wurtzite AlN (P63mc), Cl on N's site, net spin 1 μB at charge +1 and 0 μB at charge 0, in a metastable form at charge 0; DD-r²SCAN; mass-weighted structural difference ΔQ = (Σ m_i ΔR_i²)^½ between charge states +1 and 0: 1.47 amu^½ Å; largest single-atom relaxation between charge states +1 and 0: 0.14 Å
anatase titanium dioxide, Zn_Ti defect, M_tot = 1 μ_B at q = +1, M_tot = 0 μ_B at q = 0; HISS (remark: the same atoms are lower as another defect); mass-weighted structural difference ΔQ = (Σ m_i ΔR_i²)^½ between charge states +1 and 0: 2.70 amu^½ Å; largest single-atom relaxation between charge states +1 and 0: 0.23 Å